Computed values

According to DFT (PBEsol), MgZnCuInS4 (I-4, No. 82) has a mean atomic volume of 21 Å³ per atom.
According to r2SCAN meta-GGA, half-Heusler titanium cobalt antimonide (F-43m, No. 216) ((001) in-plane biaxial strain of +2.4%) has a mean atomic volume of 17 Å³ per atom.